InGaZnO4 (amorphous, low density, 4.75 g/cm³), O atom (bonded to 3 Ga and 1 Zn at 1.93 to 2.10 Å), defect-free, quenched sample 2 / HSE06 on r2SCAN geometries (remark: such values missed their lab check; a learned potential made the glass; the sign means little, as η is near 1) / quadrupole coupling C_Q of ¹⁷O: -1.71 MHz